According to DFT (r2SCAN), Sr3Au2 (space group R-3, no. 148) has a shortest Au–Au distance of 3.18 angstrom and a nearest-neighbour bond length d(Sr–Au) of 3.20 angstrom.

According to r2SCAN+U+rVV10, Cs2KVBr6 (space group Fm-3m, no. 225) has an enthalpy of formation of -1.67 eV/atom.

At the hybrid DFT (HSE06) level, chalcopyrite CuBSe2 (space group I-42d, no. 122) shows a computed smallest valence-to-conduction band separation at the same k-point of 2.39 eV and a computed energy gap including spin-orbit interaction of 2.36 eV.

According to r2SCAN+rVV10, LaScAs (space group P4/nmm, no. 129) has a lightness (L*) of 68, an a* of 1, a b* of 7 and a C* value in CIELAB color space of 7.